r2SCAN gives Zr8C4N3 (C2/m) a volume per atom of 13.5 A^3/atom. r2SCAN predicts that Ag3B2 (P-3) has a formation enthalpy of 0.09 eV/atom. r2SCAN+rVV10 gives SrY2Te4 (Cmcm) a bulk modulus B0 of 45 GPa. r2SCAN predicts that Pd14InTe (P4/mmm) has a bulk modulus B0 of 170 GPa.